| crystal | symmetry | system | functional | remark | result |
|---|---|---|---|---|---|
| orthorhombic tridymite (SiO2) | C2221 | +0.75% uniaxial strain along [100] | DFT-PBE | - | E(ε) − E(0) 0.084 meV per atom; uniaxial stress (tension positive) 0.413 GPa |
| PbGe4 | I-4m2 | (001) biaxial strain, ε = +1.2% | optB88-vdW | - | E(ε) − E(0) 1.770 meV per atom; mean biaxial stress (tension positive) 0.758 GPa |
| Ti2NbCo2Al3 | Pmm2 | under uniaxial strain of -3.6% in the [100] direction, other dimensions fixed | PET-OMat-S (machine-learned potential) | - | E(ε) − E(0) 11.68 meV per atom; uniaxial stress (tension positive) -7.218 GPa |
| WMoSe2Te2 | P-6m2 | +1.2% biaxial strain in the (0001) plane | PBEsol0 | doubtful: it includes the strain energy of another functional's geometry | E(ε) − E(0) 8.631 meV per atom |
| 2H-SiC | - | (0001) biaxial strain, ε = -2% | GFN1-xTB (tight binding) | - | E(ε) − E(0) 14.39 meV per atom; mean biaxial stress (tension positive) -10.49 GPa |
| ordered GaTe0.75S0.25 | P3m1 | (0001) biaxial strain, ε = -3% | PBE+D3 | - | E(ε) − E(0) 15.03 meV per atom; mean biaxial stress (tension positive) -2.873 GPa |
| ZrGeSi4N8 | R3m | -1% biaxial strain in the (11-20) plane | DFT-PBE | - | E(ε) − E(0) 3.142 meV per atom; mean biaxial stress (tension positive) -5.062 GPa |
| SmCo2Ge2 | I4/mmm | (001) biaxial strain, ε = -2.4% | MACE-MPA-0 (machine-learned potential) | - | E(ε) − E(0) 9.585 meV per atom; mean biaxial stress (tension positive) -3.903 GPa |
| SnPbS2 | P4/mmm | under +4.5% shear between [110] and [001] | DFT-r2SCAN | - | E(ε) − E(0) 3.280 meV per atom; shear component of the stress tensor 0.911 GPa |
| C11b Cr2Al | I4/mmm | +2% uniaxial strain along [110], other dimensions held | CHGNet 0.3.0 (machine-learned potential) | - | E(ε) − E(0) 3.428 meV per atom; uniaxial stress (tension positive) 4.529 GPa |
| Sr4ZrTi3O12 | Pmmm | +1% biaxial strain in the (010) plane | DFT-r2SCAN | - | E(ε) − E(0) 2.575 meV per atom; mean biaxial stress (tension positive) 3.515 GPa |
| Zr2NbV2Re | C2/m | +3% biaxial strain in the (010) plane | PET-MAD-S 1.6 (machine-learned potential) | - | E(ε) − E(0) 20.42 meV per atom; mean biaxial stress (tension positive) 5.796 GPa |
| anti-CdCl2-type Cs2O | - | (0001) biaxial strain, ε = +2% | PET-OMat-S (machine-learned potential) | - | E(ε) − E(0) 2.071 meV per atom; mean biaxial stress (tension positive) 0.446 GPa |
| Zn7S2Se5 | R3m | under uniaxial strain of +2.25% in the [0001] direction, other dimensions fixed | DFT-PBE | - | E(ε) − E(0) 3.562 meV per atom; uniaxial stress (tension positive) 2.443 GPa |
| Ag5As | R32 | (0001) biaxial strain, ε = +1.6% | PBE+D3 | doubtful: it includes the strain energy of another functional's geometry | E(ε) − E(0) 1.371 meV per atom |
| Ru5GeSi2 | P2/m | (100) biaxial strain, ε = -2% | MACE-MPA-0 (machine-learned potential) | - | E(ε) − E(0) 13.14 meV per atom; mean biaxial stress (tension positive) -7.963 GPa |
| CuAu-ordered AlGaAs2 | P-4m2 | -1% uniaxial strain along [100] | DFT-r2SCAN | - | E(ε) − E(0) 0.875 meV per atom; uniaxial stress (tension positive) -1.234 GPa |
| ordered Hg0.5Zn0.5Se | P3m1 | (0001) biaxial strain, ε = +0.8% | DFT-r2SCAN | - | E(ε) − E(0) 0.908 meV per atom; mean biaxial stress (tension positive) 0.729 GPa |
| hexagonal CdTe | - | (0001) biaxial strain, ε = +1% | DFT (LDA) | - | E(ε) − E(0) 1.483 meV per atom; mean biaxial stress (tension positive) 0.806 GPa |
| TlI | - | sheet, +3% biaxial strain in its plane | DFT (LDA) | - | E(ε) − E(0) 11.54 meV per atom; average in-plane stress (tensile positive) 1.004 N/m |
| GeBi2Te4 | - | sheet, -1% uniaxial strain along a shortest lattice vector | PET-MAD-S 1.6 (machine-learned potential) | - | E(ε) − E(0) 0.496 meV per atom; uniaxial stress (tension positive) -0.681 N/m |
| Cd2ZnSeTe2 | Imm2 | (100) biaxial strain, ε = +3% | DFT-PBEsol | - | E(ε) − E(0) 12.76 meV per atom; mean biaxial stress (tension positive) 2.329 GPa |
| double perovskite Ca2TiSiO6 | - | uniaxial strain ∥ [001]: +2.4% | rigid-ion Morse (force field) | - | E(ε) − E(0) 2.775 meV per atom; uniaxial stress (tension positive) 3.490 GPa |
| RhCo | R-3m | -1% biaxial strain in the (11-20) plane | MACE-MPA-0 (machine-learned potential) | - | E(ε) − E(0) 3.698 meV per atom; mean biaxial stress (tension positive) -4.661 GPa |